| compound | space group | case | method | result |
|---|---|---|---|---|
| V | Im-3m | Ti substituting for V, 3.12% Ti | r2SCAN-L | density of states within about 0.4 eV of the Fermi level 1.689 states/eV per atom |
| trigonal MgCdZn2Te4(11-20) surface | P3m1 | 8.8 Å film | vdW-DF2 | ionization energy 5.77 eV |